Simulation summary

[rev-vdW-DF2] C2H2* dissociation to 2 CH* on the Al/Rh termination of RhAl(110) (remark: not checked against measurements): reaction energy (each species adsorbed separately) = 1.41 eV
[optB88-vdW//rev-vdW-DF2] CH2N(C)CH2(ads) → CH2NC(ads) + CH2(ads) on δ-Ni2Si(100) with Ni termination, axes b < a < c (remark: not checked against measurements): reaction energy (each species adsorbed separately) = -0.31 eV